[HSE06 on r2SCAN geometries] Si:As (Fd-3m, [As] = 7.7×10²⁰ cm⁻³, 1.56% of Si sites), periodic neutral impurities, r2SCAN lattice of the undoped host, spin-orbit coupling neglected (remark: not checked against measurements): number of delocalised electrons contributed per dopant = 1, calculated undoped band-gap energy Eg0 = 1.142 eV